First-principles data

Compound; Case; Functional; Remark; Result
the reaction N2H4* → NH2NH* + H* on Ir(211) precovered with 1.6 acac per nm²; 1.82 nm² cell, acac: acetylacetonate; RPBE//rev-vdW-DF2; "the layer rearranges into a higher form than its reference, and a lower one may exist; the layer has a lower arrangement that the search missed; the layer rearranges into a lower form than its reference; the search may have missed a lower arrangement of the layer"; "activation barrier from the adsorbed reactant 0.86 eV; reverse activation barrier from the separately adsorbed products 1.22 eV"
reaction Rh(CH2CHCHCH2)(Cp)* → Rh(CH2CHCCH2)(Cp)* + H* on Rh(111) precovered with 1.9 (Cp) per nm²; supercell area of 1.57 nm²; rev-vdW-DF2; "this method missed its lab check on clean surfaces' barriers; an adsorbate's ring lies on the surface, and has nearly left its metal; an adsorbed state may be short-lived; DFT didn't follow the whole path"; activation barrier from the adsorbed reactant 0.72 eV
N2O* → N2* + O* on Mo(110) precovered with 8.9 Cl/nm²; supercell area of 1.12 nm²; rev-vdW-DF2; "this method missed its lab check on clean surfaces' barriers; the layer rearranges into a higher form than its reference, and a lower one may exist; an adsorbed state may be short-lived; the barrier may be far too high, as the path may not begin at the reactant's lowest pose"; activation barrier from the adsorbed reactant 0.45 eV